First-principles data

the (010) MoCr surface (Cmmm) (10.7 Å thick film) was studied in optB86b-vdW, where its E_vac − EF equals 4.76 eV.
the (100) Sr2MnO3Cl surface (P4/nmm) (5.8 Å thick film) was studied in DFT-PBEsol, where its net magnetization equals 0.57 μB/atom.